Calculated properties

When a defect pair of fluorine substituting for nitrogen and a vacant gallium site (F$_{N}$–Va$_{Ga}$) in GaN (charge +2, spin 3/2, about Cs symmetry, nucleus: Ga with 4 N at 1.93 to 1.94 Å, 1.94 Å from the atom with the most spin, mean of 2 alike) is calculated with HSE06 (remark: a state with opposed spins is lower; the ground state is unsure), the quadrupole coupling eQVzz/h of ⁶⁹Ga is 9.52 MHz, the field-gradient asymmetry η is 0.63, the net spin on the atom (in its Voronoi cell) is -0.002 electrons, the net s spin on the atom (in its PAW sphere) is -0.006 electrons, the net p spin on the atom (in its PAW sphere) is -0.010 electrons and the net d spin on the atom (in its PAW sphere) is 0.010 electrons. When a defect pair of tungsten substituting for indium and a vacant indium site (W$_{In}$–Va$_{In}$) in InGaZnO$_4$ (P2/m) (Ga and Zn ordered in rows, charge +2, spin 1, on the In site with 6 O at a mean 2.19 Å and the In site with 6 O at a mean 2.19 Å, about C2 symmetry, nucleus: Ga with 5 O at 1.87 to 2.21 Å, 3.83 Å from the atom with the most spin, mean of 2 alike) is calculated with PBEsol on HSE06 geometries, the quadrupole coupling eQVzz/h of ⁶⁹Ga is 8.79 MHz and the net spin on the atom (in its Voronoi cell) is -0.001 electrons. We ran HSE06 on chromium substituting for gallium (Cr$_{Ga}$) in beta-Ga$_2$O$_3$ (C2/m) (charge 0, spin 3/2, on the Ga site with 6 O at a mean 2.00 Å, about Cs symmetry, nucleus: Ga with 6 O at 1.94 to 2.09 Å, 3.04 Å from the atom with the most spin, mean of 2 alike) and found that its quadrupole coupling eQVzz/h of ⁶⁹Ga is 11.1 MHz, its field-gradient asymmetry η is 0.21, its net spin on the atom (in its Voronoi cell) is 0.004 electrons, its net s spin on the atom (in its PAW sphere) is 0.004 electrons and its net p spin on the atom (in its PAW sphere) is 0.001 electrons.